DFT results

When Cs2K4Zn2O5 (space group C2/m) is calculated with r2SCAN, the cell volume per atom is 21.0 Å3/atom.

We ran r²SCAN+U+rVV10 on NiFe2Cl8 (space group C2/m) and found that its cell volume per atom is 24.7 Å3/atom.